Calculated properties

CaCr4(PO4)4 (P1) was studied in r2SCAN+U, where its m_e* (DOS) equals 5.7 mₑ, its effective density of states for electrons at room temperature equals 3.4e+20 cm⁻³, its energy of the next same-spin conduction band above the lowest conduction band equals 0.52 eV, its energy distance to the bottom of the conduction band of opposite spin equals 0.35 eV, its effective mass of a hole (m*_h) equals 9.7 mₑ and its hole density-of-states effective mass equals 6.5 mₑ.
K2HgUCl6 (R3) was studied in r2SCAN+U, where its m_e* (DOS) equals 19 mₑ, its effective density of states for electrons at room temperature equals 2e+21 cm⁻³, its energy of the next same-spin conduction band above the lowest conduction band equals 0.48 eV, its energy distance to the bottom of the conduction band of opposite spin equals 1.03 eV, its effective mass of a hole (m*_h) equals 6.6 mₑ and its hole density-of-states effective mass equals 4.1 mₑ.
Li2TaNbO6 (R3) was studied in r2SCAN, where its m_e* (DOS) equals 6.9 mₑ, its effective density of states for electrons at room temperature equals 4.6e+20 cm⁻³, its energy offset of the second conduction band from the first equals 0.00 eV, its effective mass of a hole (m*_h) equals 3.2 mₑ, its hole density-of-states effective mass equals 4.6 mₑ and its 300 K effective density of valence-band states N_V equals 2.5e+20 cm⁻³.
TlBiSeCl2 (Cmcm) was studied in r2SCAN+rVV10, where its m_e* (DOS) equals 0.28 mₑ, its effective density of states for electrons at room temperature equals 3.6e+18 cm⁻³, its energy offset of the second conduction band from the first equals 0.25 eV, its effective mass of a hole (m*_h) equals 0.14 mₑ, its hole density-of-states effective mass equals 0.39 mₑ and its 300 K effective density of valence-band states N_V equals 6.1e+18 cm⁻³.